Calculated properties

We ran DFT-HSE06 on a (001)-oriented Ac2Cu2O5 surface [C2/m, no. 12] (slab thickness = 9.8 Å) (remark: doubtful: it includes the strain energy of another functional's geometry) and found that its surface energy σ is 1.35 J m-2.
When the (11-20) surface of GaAl3P2As2 [P3m1] (3.9 Å film) is calculated with DFT-HSE06, the surface energy σ is 0.65 J m-2.
We ran HISS on the (100) surface of La3Cu [Imm2] (7.2 Å film) (remark: doubtful: it includes the strain energy of another functional's geometry) and found that its surface energy σ is 0.81 J m-2.
We ran PET-OMat-S (machine-learned potential) on the (100) surface of SrAu5Ga [I-4m2] (10.7 Å film) and found that its surface energy σ is 0.71 J m-2.
We ran DFT-r2SCAN on a (001)-oriented CuPtBiS3 surface [P2_12_12_1, no. 19] (slab thickness = 6.2 Å) and found that its surface energy σ is 0.35 J m-2.
When a (10-11)-oriented Ta6Ru7 surface [R-3m, no. 166] (slab thickness = 4.4 Å) is calculated with DFT-PBEsol, the surface energy σ is 2.98 J m-2.
We ran r²SCAN+SOC on a (11-20)-oriented RaCd2Sb2 surface [P-3m1, no. 164] (slab thickness = 12.0 Å) (remark: doubtful: it includes the strain energy of another functional's geometry) and found that its surface energy σ is 0.44 J m-2.
We ran DFT-PBEsol on a (10-10)-oriented Nb5Mo4 surface [P-3m1, no. 164] (slab thickness = 7.8 Å) and found that its surface energy σ is 3.08 J m-2.
When a (110)-oriented Sc2FeAg surface [P4/mmm, no. 123] (slab thickness = 6.6 Å) is calculated with rMS-RPBEl (remark: doubtful: it includes the strain energy of another functional's geometry), the surface energy σ is 1.57 J m-2.
We ran PET-OMat-S (machine-learned potential) on a (11-20)-oriented Sc2SnN surface [P6_3/mmc, no. 194] (slab thickness = 8.2 Å) and found that its surface energy σ is 1.24 J m-2.
When a (100)-oriented NaIO3 surface [Pnma, no. 62] (slab thickness = 12.8 Å) is calculated with SCAN+rVV10 (remark: doubtful: it includes the strain energy of another functional's geometry), the surface energy σ is 0.46 J m-2.
When a (100)-oriented Co2PdNi surface [I-4m2, no. 119] (slab thickness = 3.6 Å) is calculated with EAM (force field), the surface energy σ is 1.89 J m-2.
When a (001)-oriented Ni4AgS8 surface [F-43m, no. 216] (slab thickness = 4.8 Å) is calculated with DFT-PBEsol, the surface energy σ is 0.36 J m-2.
When the (001) surface of Ti2Pt3 [Cmcm] (6.9 Å film) is calculated with DFT-HSE06 (remark: doubtful: it includes the strain energy of another functional's geometry), the surface energy σ is 1.70 J m-2.
We ran MACE-MPA-0 (machine-learned potential) on a (100)-oriented SrCo2N2 surface [I4/mcm, no. 140] (slab thickness = 12.0 Å) and found that its surface energy σ is 1.51 J m-2.
We ran DFT-PBEsol on a (10-10)-oriented Au2Ag7 surface [P-62m, no. 189] (slab thickness = 6.9 Å) and found that its surface energy σ is 1.03 J m-2.
We ran DFT-HSE06 on a (110)-oriented SrCaO2 surface [P4/mmm, no. 123] (slab thickness = 12.4 Å) and found that its surface energy σ is 0.55 J m-2.
When a (100)-oriented Cd3SnSe4 surface [I-42m, no. 121] (slab thickness = 15.6 Å) is calculated with HISS (remark: doubtful: it includes the strain energy of another functional's geometry), the surface energy σ is 0.60 J m-2.
We ran DFT (LDA) on a (010)-oriented Y3Sc7 surface [C2/m, no. 12] (slab thickness = 9.4 Å) (remark: doubtful: it includes the strain energy of another functional's geometry) and found that its surface energy σ is 1.17 J m-2.
When a (110)-oriented Sn3Se4 surface [C2/m, no. 12] (slab thickness = 3.8 Å) is calculated with DFT-PBEsol, the surface energy σ is 0.36 J m-2.
We ran DFT-PBEsol on a (010)-oriented Y2ScGaN4 surface [C2/m, no. 12] (slab thickness = 8.1 Å) and found that its surface energy σ is 2.29 J m-2.
When a (001)-oriented Ag2ClF2 surface [Fddd, no. 70] (slab thickness = 4.7 Å) is calculated with MS-PBEl (remark: doubtful: it includes the strain energy of another functional's geometry), the surface energy σ is 0.12 J m-2.
When the (0001) surface of YZr3 [P63/mmc] (10.4 Å film) is calculated with PET-OMat-S (machine-learned potential), the surface energy σ is 1.32 J m-2.
When a (101)-oriented Sc2O surface [I4_1/amd, no. 141] (slab thickness = 11.9 Å) is calculated with DFT-HSE06 (remark: doubtful: it includes the strain energy of another functional's geometry), the surface energy σ is 1.69 J m-2.
We ran vdW-DF3-opt1 on the (100) surface of Nb5Au [Cmmm] (9.2 Å film) (remark: doubtful: it includes the strain energy of another functional's geometry) and found that its surface energy σ is 2.35 J m-2.
When a (0001)-oriented Ag3ZnIn3 surface [P6_3/mmc, no. 194] (slab thickness = 4.5 Å) is calculated with DFT-r2SCAN, the surface energy σ is 0.74 J m-2.
When the (001) surface of AmP [Fm-3m] (8.4 Å film) is calculated with DFT-PBEsol, the surface energy σ is 0.91 J m-2.
We ran MACE-MPA-0 (machine-learned potential) on a (110)-oriented PtPd5Ag4 surface [P4/mmm, no. 123] (slab thickness = 7.9 Å) and found that its surface energy σ is 1.24 J m-2.
When the (11-20) surface of Pb3CdS2Se2 [R-3m] (4.2 Å film) is calculated with DFT-PBEsol, the surface energy σ is 0.24 J m-2.
We ran HSE12 on the (101) surface of LaY5Al4 [P4/mmm] (10.5 Å film) (remark: doubtful: it includes the strain energy of another functional's geometry) and found that its surface energy σ is 1.26 J m-2.
We ran DFT-PBEsol on a (100)-oriented CeS2 surface [P4/nmm, no. 129] (slab thickness = 16.0 Å) and found that its surface energy σ is 0.45 J m-2.
When a (110)-oriented Mg4Sc5Al surface [P4/mmm, no. 123] (slab thickness = 9.9 Å) is calculated with DFT-r2SCAN, the surface energy σ is 1.24 J m-2.